Calculated properties

r²SCAN predicts that CdTi₂N (space group P6₃/mmc) has a calculated electronic band gap of 0.00 eV.
r²SCAN predicts that Sr3C4Te (space group C2/m) has a V/N of 23.6 Å³ per atom.
r²SCAN gives the (011) PtNiV surface (space group Ama2) a surface energy γ of 2.40 J m⁻².
G₀W₀@r2SCAN (with r2SCAN's spin-orbit coupling added) gives GeAs₂O₇ (space group Pnn2) a calculated smallest direct gap from G0W0 with spin-orbit coupling of 5.84 eV and a smallest vertical gap minus band gap by single-shot GW including spin-orbit effects of 0.07 eV.
an optimally tuned hybrid with spin-orbit coupling predicts that CdBe4Te5 (space group C2) has a calculated electronic band gap of 2.80 eV.
r²SCAN predicts that the (112̄2) epsilon-Fe2N-type V₂C surface has an E_vac − E_F of 3.83 eV.
r²SCAN gives Sc₂Se₃ (space group Fddd) a net spin moment of 0.00 μB/atom.
r2SCAN+rVV10 predicts that neutral V(Ag) in InAgTe₂ (space group I4̄2d) has a total magnetic moment change ΔM upon vacancy formation of 0.00 μ_B.
r²SCAN predicts that the (0001) CuIr₂Rh₂ surface (space group R3̄m) has an energy of adsorption of H₂O (r²SCAN meta-GGA) of -0.45 eV.
r²SCAN predicts that SnTe₂O₆ (space group Pa3̄) has a net spin moment of 0.00 μB/atom.
r2SCAN+rVV10 gives In₉RbAs₈Te₂ (space group P4̄m2) a bulk elastic modulus of 48 GPa.
r²SCAN predicts that the (101̄7) ZrCaO₃ surface (space group R3̄) has a surface energy γ of 1.07 J m⁻².
TASK gives BeLi₂SiC₂ (space group I4̄2d) a calculated electronic band gap of 1.73 eV.
r²SCAN predicts that ThY₇B₁₆ (space group P6/mmm) has a bulk elastic modulus of 163 GPa.
r2SCAN+rVV10 predicts that Al₂NaKTe₂S₂ (space group C2/c) has a mass per unit volume of 3.10 g cm⁻³, an E_compound − E_competing phases of 46 meV/atom and a crystal binding energy relative to isolated atoms of 3.73 eV atom⁻¹.
r²SCAN gives Bi₆Sr₁₃O₄ (space group Cm) a net spin moment of 0.00 μB/atom.
r²SCAN gives BiLi₂SbO₆ (space group P222₁) a V/N of 11.5 Å³ per atom.
r2SCAN+rVV10 predicts that Na3TlF6 (space group P21/c) has a bulk elastic modulus of 45 GPa.
r²SCAN predicts that Zn₃Be₉As₄Te₆ (space group C222) has a shear modulus of 44 GPa and a modulus of elasticity in tension of 109 GPa.
r²SCAN gives Na₂Sr₄O₁₀ (space group P2₁/c) a net spin moment of 0.00 μB/atom.
r²SCAN predicts that CuTiSi (space group I4/mmm) has a formation enthalpy of -0.56 eV atom⁻¹.
GGA-PBEsol gives Cu₄Rh₂Cs₂P₅ (space group I4/mmm) a V/N of 19.4 Å³ per atom.
derived from HSE06, and from the study of self-trapping (r2SCAN, with the carrier's self-interaction removed) predicts that V₂Mg₂O₇ (space group C2/c) has a calculated E_g − STH level depth of 3.24 eV.
r2SCAN+U predicts that TiHfCa₂O₆ (space group R3) has a formation enthalpy of -3.55 eV atom⁻¹.
r2SCAN+rVV10 gives MnCe₂N₃ (space group Immm) a mass per unit volume of 7.68 g cm⁻³, an E_compound − E_competing phases of -109 meV/atom, a crystal binding energy relative to isolated atoms of 5.97 eV atom⁻¹ and a total DOS at the Fermi energy of 0.68 per eV per atom.
r²SCAN gives Cu₃NbPo₄ (space group P4̄3m) (remark: with spin-orbit coupling) an E_compound − E_competing phases of 58 meV/atom.
r²SCAN gives Ti₃Ge₂C₂ (space group P3̄m1) a V/N of 13.2 Å³ per atom.
HSE gives Na₂Sr₃O₈ (space group C2/c) a net spin moment of 0.00 μB/atom.
r²SCAN predicts that PaZrC2 (space group R-3m) has a mass per unit volume of 9.67 g cm⁻³, an E_compound − E_competing phases of 22 meV/atom, a crystal binding energy relative to isolated atoms of 7.59 eV atom⁻¹ and a total DOS at the Fermi energy of 0.45 per eV per atom.
r²SCAN gives NaO₂ (space group Pnma) a max. atomic moment of 0.31 μ_B, a μ_0M of 0.00 T and an E(lowest non-FM order) − E(FM) of -9 meV per magnetic atom.
r²SCAN predicts that Ba₂GeO₄ (space group C2/m) has a net spin moment of 0.00 μB/atom.
r²SCAN gives ZnPd₃ (space group Pm3̄m) a net spin moment of 0.00 μB/atom.